First-principles data

| Crystal | Space group | Functional | Repulsion by spin fluctuations μₛ |
|---|---|---|---|
| Sc<sub>3</sub>AsTe<sub>2</sub> | R-3m | DFT-LDA | 0.22 |